Calculated properties

Ga-doped Al at 500 K was studied in r²SCAN, where its grain boundary segregation free energy equals -0.243 eV, its ΔE$_{seg}$ (deepest site) equals -0.300 eV and its lattice volume expansion per solute atom equals 0.991 Å³.
La(0001) (P6$_3$/mmc)/Ba$_2$MgWO$_6$(111) (Fm$\bar{3}$m) was studied in r2SCAN+rVV10 (remark: this method failed a lab check: work of separation), where its W$_{sep}$ equals 1.62 J/m^2.
Cc Cu2SiSe3(010) on I-42d AgGaS2(110) was studied in r2SCAN+rVV10, where its W$_{sep}$ equals 1.18 J/m^2, its minimum distance across the interface d$_{min}$ equals 2.18 angstrom and its interface dipole barrier equals 0.378 eV.
W(110) (Im$\bar{3}$m)/CuAlS$_2$(101) (I$\bar{4}$2d) was studied in r2SCAN+rVV10 with HSE06 band edges (remark: this method failed a lab check: a barrier's change between two metals on one substrate), where its electron Schottky barrier equals 1.51 eV and its hole Schottky barrier equals 1.62 eV.
MgPdF$_6$(01$\bar{1}$2) (R$\bar{3}$)/AlN(11$\bar{2}$0) (P6$_3$mc) was studied in r2SCAN+rVV10, where its W$_{sep}$ equals 2.05 J/m^2, its minimum distance across the interface d$_{min}$ equals 1.72 angstrom and its interface dipole barrier equals 2.25 eV.
Within r2SCAN+rVV10, RbH(100) (Fm$\bar{3}$m)/BaSnO$_3$(100) (Pm$\bar{3}$m) is found to have a W$_{sep}$ of 2.14 J/m^2, a minimum distance across the interface d$_{min}$ of 1.91 angstrom and an interface dipole barrier of -2.93 eV.
Within a dielectric-dependent hybrid with spin–orbit coupling, the β-Ga2O3–β-(Al0.125Ga0.875)2O3 heterointerface grown on β-(Al0.125Ga0.875)2O3($\bar{2}$01) is found to have a conduction-band offset (β-(Al0.125Ga0.875)2O3 minus β-Ga2O3) of 0.192 eV, a computed band gap of β-Ga$_2$O$_3$ of 5.12 eV and a computed band gap of β-(Al0.125Ga0.875)2O3 of 5.31 eV.
Within r2SCAN+rVV10, V$_3$Sn(110) (Pm$\bar{3}$n)/ZnSe(110) (F$\bar{4}$3m) (remark: this method failed a lab check: work of separation) is found to have a W$_{sep}$ of 2.59 J/m^2.
NdCd(111) (Pm$\bar{3}$m)/Sb$_2$TeSe$_2$(0001) (R3m) was studied in r2SCAN+rVV10, where its minimum distance across the interface d$_{min}$ equals 2.88 angstrom.
B$_6$P(10$\bar{1}$1) (R$\bar{3}$m)/MgO(100) (Fm$\bar{3}$m) was studied in r2SCAN+rVV10 with HSE06 band edges, where its valence-band offset (B$_6$P minus MgO) equals -0.679 eV and its conduction-band offset (B$_6$P minus MgO) equals -4.17 eV.
Hf$_2$Si(001) (I4/mcm)/AlP(110) (F$\bar{4}$3m) was studied in r2SCAN+rVV10 with HSE06 band edges (remark: this method failed a lab check: a barrier's change between two metals on one substrate), where its electron Schottky barrier equals 0.869 eV and its hole Schottky barrier equals 1.40 eV.
Rb$_2$S(111) (Fm$\bar{3}$m)/ZnO(10$\bar{1}$0) (P6$_3$mc) was studied in r2SCAN+rVV10, where its W$_{sep}$ equals 0.667 J/m^2, its minimum distance across the interface d$_{min}$ equals 2.27 angstrom and its interface dipole barrier equals -1.46 eV.
Within r2SCAN+rVV10, Zn(0001) on ZrO2(001) (baddeleyite structure) is found to have an interfacial distance of 2.17 angstrom.
Within r2SCAN+rVV10, RhSi(100) (P2$_1$3)/GaN(10$\bar{1}$0) (P6$_3$mc) is found to have a minimum distance across the interface d$_{min}$ of 1.80 angstrom and an interface dipole barrier of 0.322 eV.
Within r2SCAN+rVV10, Fm-3m MgS(100) on Cmc21 BaZnF4(110) is found to have a W$_{sep}$ of 1.05 J/m^2, a minimum distance across the interface d$_{min}$ of 1.95 angstrom and an interface dipole barrier of 0.609 eV.
Fm-3m Al(111) on P212121 As2O5(101) was studied in r2SCAN+rVV10 (remark: this method failed a lab check: work of separation), where its W$_{sep}$ equals 2.96 J/m^2.